Task: estimate the transition-state theory on RPBE result for a single Ru adatom at a close-packed step of fcc Co(100) (remark: the same calculation in r2SCAN+rVV10 missed its lab check on barriers; the adatom is metastable, as it's lower once it enters or rearranges the surface).
Answer: k_terrace per path for hopping (T = 25 °C) 0.15 s⁻¹, k_terrace per path for hopping (T = 100 °C) 69 s⁻¹, k_terrace per path for hopping (T = 250 °C) 75000 s⁻¹ and k_terrace per path for hopping (T = 400 °C) 3.6e+06 s⁻¹

Task: estimate the optB88-vdW//rev-vdW-DF2 result for SiF2I on the Si-terminated (110) surface of Mo3Si (remark: the same calculation in rev-vdW-DF2 missed its lab check).
Answer: energy of formation from HF(g), SiH4(g), HI(g) and H2(g) -4.80 eV

Task: estimate the transition-state theory on rev-vdW-DF2//r²SCAN+rVV10 result for the reaction [CH3S]* + HfCl4 → Cl* + [CH3S]HfCl3 at a full inhibitor layer of methanethiol (bound by MeSH → CH3S* + ½ H2; 8.1 per nm²) on clean W(110) (A = 1.48 nm², P = 10 Pa) (remark: not checked against measurements; from a constrained structure, not a true saddle; the final products' energy is unknown; with estimated vibrations).
Answer: log10 of the net rate per site in s⁻¹ at 150 °C, for this reaction in the absence of competing ones -21.8, log10 of the net rate per site in s⁻¹ at 250 °C, for this reaction in the absence of competing ones -17.9 and log10 of the net rate per site in s⁻¹ at 350 °C, for this reaction in the absence of competing ones -15.2

Q: What does HSE06-D3(BJ)//r²SCAN+rVV10 give for the reaction [C4H6O2]H* + RuO4 → [C4H6O2]ORuO2(OH)* at a full inhibitor layer of butanoic acid (bound by nPrCOOH + NH2* → C4H7O2* + NH3; 4.3 per nm²), less one molecule per cell, on a-Si3N4 with an areal density of 4.3 per nm² for NH2 and 4.3 per nm² for NH (A = 1.16 nm² per cell) (remark: not checked against measurements; its edge-sharing tetrahedra may be unusually reactive; its electronic state is in doubt; one patch of a glass that a learned potential made; the slab has a lower form)?
A: The TS energy relative to separated reactants is 0.56 eV and the activation energy from the adsorbed state is 0.95 eV.

Q: What does optB88-vdW//rev-vdW-DF2 give for the reaction Al(acac)(CH3)* → Al(CH3)* + acac* on Ni(111) (acac: acetylacetonate) (remark: the same calculation in rev-vdW-DF2 missed its lab check)?
A: The energy barrier for the surface reaction from the adsorbed initial state is 1.16 eV.

Q: What does ωB97M-V//ωB97X-D3(BJ) give for the gas-phase dissociation GeH2(PMe3) → GeH(PMe3) + H (remark: not checked against measurements)?
A: The bond dissociation energy at 0 K is 2.96 eV.

Task: estimate the rev-vdW-DF2 result for adsorbed SiHCl on Si/Ti-terminated Ti5Si3(0001) (remark: this method missed its lab check; the program warned about an electronic state).
Answer: formation energy relative to SiH4(g), HCl(g) and H2(g) -2.65 eV

Q: What does r²SCAN+rVV10//rev-vdW-DF2 give for the reaction cyclo[CCH(O)CHCHCHCH2]* + O* → cyclo[CCH(O)CHCHCHCH]* + OH* on Rh(211) (remark: not checked against measurements; the slab's lower magnetic state isn't used)?
A: The ΔE_rxn (species adsorbed separately) is -0.48 eV.